Simulation summary

| compound | symmetry | case | method | longest distance from N to its first shell of neighbours [Å] | mean transverse strain [%] |
|---|---|---|---|---|---|
| monoclinic GeSn2N4 | P21/m, no. 11 | -1.5% uniaxial strain along [001] | r2SCAN | 2.054 | 0.494 |